Simulation summary

KSO4 [No. 2], neutral V_K, 24-atom cell / r²SCAN / mean outward shift of the defect site's first shell of neighbours 0.063 Å / largest shift of a host atom 0.545 Å
RhCu7 [Fm-3m], neutral Cu vacancy (next to 10 Cu and 2 Rh), 32-atom cell / r²SCAN / mean outward shift of the defect site's first shell of neighbours -0.022 Å / largest shift of a host atom 0.042 Å